Computed values

DFT-LDA run on Ba2In7Sn in No. 115 finished: density of states within about 0.2 eV of the Fermi level = 0.299 states/eV per atom
PET-OMat-S (machine-learned potential) run on Sc5Co in No. 12, (001) biaxial strain, ε = -1% finished: energy relative to the unstrained cell = 1.567 meV/atom, mean in-plane stress, positive in tension = -1.179 GPa
r²SCAN run on zinc hexafluorozirconate in No. 163, cell parameters taken from ZnTiF6 finished: calculated smallest direct gap = 6.364 eV
rVV10 run on Ag2S3 in No. 166 finished: density of states within about 0.2 eV of the Fermi level = 0.534 states/eV per atom